[rev-vdW-DF2] reaction Ru(C2H5)Cp(CO)2* + O* → Ru(C2H4)Cp(CO)2* + OH* on Ru(10-15) precovered with 5.9 O per nm², surface cell area 1.69 nm² (remark: this method missed its lab check on clean surfaces' barriers; the layer rearranges into a higher form than its reference, and a lower one may exist; the search may have missed a lower arrangement of the layer): activation barrier from the separately adsorbed reactants = 1.96 eV
[rev-vdW-DF2] protonation of adsorbed acac by NH3* to form Hacac* and NH2* on Rh(211), Hacac: acetylacetone (enol), acac: acetylacetonate (remark: this method missed its lab check; a lower minimum lies just before the saddle): activation barrier from the separately adsorbed reactants = 0.98 eV